DFT results

DFT (PBEsol) run on PbMgCdSn2S5 (Fmm2), I4mm order with 0% unlike pairs (remark: doubtful: it includes the strain energy of another functional's geometry) finished: total energy with respect to the I4mm configuration with 40% unlike-atom pairs = 4.799 meV per atom